Computed values

[BEEF-vdW] Hf2GeN4 [I-42d]: calculated band gap Eg = 1.8 eV
[HSE12s] ZnAgLaSb2 [P3m1]: calculated band gap Eg = 0.2 eV
[DFT (LDA)] Sn3PtLa2 [Imm2]: calculated band gap Eg = 0.0 eV
[vdW-DF3-opt2] Al4Ni5Ti [P4/mmm], cell parameters taken from ScNi5Al4: calculated band gap Eg = 0.0 eV